Computed values

Compound  Space group  Case  Theory  Remark  Result
ordered Sc0.6Al0.4N  C2/m, No. 12  -  r²SCAN  -  density 4.197 g/cm³; mean distance to the closest neighbouring atom 2.116 Å; unit-cell parameter a 10.14 Å; lattice parameter b 3.057 Å; length of lattice vector c 7.527 Å; ∠(a, c) of the conventional cell 118.6 degrees
V3Co2NiSi3  P3m1, No. 156  palladium substitutional on nickel, 1/4 substitution  GGA-PBE  -  unit-cell parameter a 3.844 Å; length of lattice vector c 9.698 Å; ⟨d⟩ from the doped site to its 8 NNs 2.496 Å; ΔV_atom/V_atom 1.529 %
orthorhombic SiP  -  isolated sheet, 1 monolayer  DFT-LDA  -  ionization energy 6.0 eV
BiSbSeTe2  R3m, No. 160  isolated sheet, 2 layers thick  HSEsol  doubtful  ionization energy 5.1 eV
ordered Sn0.2Ge0.8  Cm, No. 8  arsenic substitutional on tin (site 2 of 2), 1/6 substitution  DFT-LDA  -  substitution energy 0.3 eV
Ti2ZnSi(110) surface  Pmmm, No. 47  6.8 Å thick layer  GGA-PBE  -  density of states within about 0.2 eV of the Fermi energy 1.207 states/eV per atom
YSc5N6  P-3m1, No. 164  neutral vacancy on the nitrogen sublattice (site 2 of 3), 36 atoms per supercell  rev-vdW-DF2  -  density of states within about 0.4 eV of the Fermi energy 0.131 states/eV per atom
ZrMoWN3  Cmc21, No. 36  -  GGA-PBEsol  -  E_form -0.9 eV/atom
LaSi2NbO8  I-4m2, No. 119  -  GGA-PBEsol  -  static dielectric constant κ 17
L12 Pd3Pt  -  neutral palladium-on-platinum antisite defect, in the palladium-rich limit, using a cell of 32 atoms  vdW-DF-cx  doubtful: it includes the strain energy of another functional's geometry  formation energy E_f 0.0 eV
W2Mo(001) surface  I4/mmm, No. 139  14.2 Å thick layer  GGA-PBEsol  -  density of states within about 0.2 eV of the Fermi energy 0.828 states/eV per atom
WS2  -  neutral vacancy on the tungsten sublattice in a sheet, biaxial strain ε∥ = +1.2%, cell size 36 atoms  r²SCAN  -  electron affinity 5.5 eV